compound  symmetry  functional  mass density [g/cm3]  energy above the convex hull of competing phases [meV atom⁻¹]
Li11Mn5SbO18  Cc  r²SCAN+U  4.14  21